Calculated properties

## NH3(ad) → NH2(ad) + H(ad) on Cp/Ru(0001) (Cp precoverage 1.9 × 10¹⁴ cm⁻²), supercell area of 1.59 nm²
optB88-vdW//rev-vdW-DF2 results
remark: the same calculation in rev-vdW-DF2 missed its lab check on clean surfaces' barriers; any barrier to entering the layer is left out
transition-state energy referenced to the vapor-phase reactant: 0.30 eV